[PBEsol on HSE06 geometries] wurtzite GaN, defect pair of gallium-site scandium and the nitrogen self-interstitial, charge 0, spin 1/2, about C1 symmetry, nucleus: Ga with 4 N at 1.92 to 1.94 Å, 2.75 Å from the atom with the most spin: quadrupole coupling eQVzz/h of ⁶⁹Ga = 19.8 MHz, net spin on the atom (in its Voronoi cell) = 0.030 electrons
[DD-PBE0 on HSE06 geometries] beta-Ga₂O₃ (C2/m, monoclinic), gallium-site palladium, charge 0, spin 1/2, on the Ga site with 6 O at a mean 2.00 Å, about C1 symmetry, nucleus: Ga with 6 O at 1.89 to 2.10 Å, 3.08 Å from the atom with the most spin: quadrupole coupling eQVzz/h of ⁶⁹Ga = -10.3 MHz, net spin on the atom (in its Voronoi cell) = 0.000 electrons